Calculated properties

Crystal; Space group; System; Method; Remark; Result
rhombohedral zirconium titanium niobium nitride (Zr₂Ti₂NbN₅); #166; tungsten dopant on a niobium site (W_Nb), on 1 of 4 sublattice sites; DFT-PBEsol; -; energy of substitution 2.27 eV
rhombohedral InSbSnS(112̄0); #160; d_slab = 9.5 Å; DFT-HSE06; doubtful: it includes the strain energy of another functional's geometry; specific surface energy 0.22 J/m²
monoclinic hafnium titanium molybdenum nitride (HfTiMo₂N₂); #6; neutral molybdenum on the titanium site (Mo_Ti), 24-atom supercell, referenced to the pure elements; DFT-r2SCAN; -; defect formation energy 2.07 eV
Heusler TiPd2Al; Fm-3m; (110) surface, 6.6 Å film; DFT-HSE06; -; E_vac − E_F 4.18 eV
tetragonal CaIrGa₆ intermetallic; #123; -; DFT-PBEsol; -; mean atomic volume 18.7 Å3/atom
YSc4AlN6; Pmmm; In substituting for Sc (site 1 of 2), 1 in 8; DFT (LDA); -; "calculated largest gap near E_F 0.370 eV; calculated energy gap between occupied and unoccupied states 0.370 eV"
V2Mn3CoSi2; R3m; Ni substituting for Co, 1 in 4; DFT-PBEsol; -; near-Fermi-level density of states (DOS, window half-width ≈ 0.4 eV) 0.601 states/eV per atom
tetragonal palladium indium antimonide (Pd₁₄InSb); #123; neutral indium on the palladium site (In_Pd) (site 4 of 5), 32-atom simulation cell; DFT-PBEsol; -; near-Fermi-level density of states (DOS, window half-width ≈ 0.4 eV) 0.956 states/eV per atom
tetragonal WNi₄ intermetallic; #87; (101)-oriented surface, d_slab = 11.9 Å; HISS; -; E_vac − E_F 4.63 eV
SrZn2F6; C2/m; (010) surface, 8.0 Å film; DFT-HSE06; -; electron affinity (EA) 2.21 eV
rhombohedral Ca₂MnRh₃ intermetallic; #166; neutral missing manganese atom (V_Mn), 36-atom simulation cell; DFT-PBEsol; -; "mean radial displacement of the defect's first coordination shell (positive outward) 0.059 Å; maximum change in position of a host atom 0.113 Å"
tetragonal LaYGa₂ intermetallic; #123; neutral missing lanthanum atom (V_La), 32-atom supercell, referenced to the pure elements; r2SCAN+SOC; doubtful: it includes the strain energy of another functional's geometry; defect formation energy 1.94 eV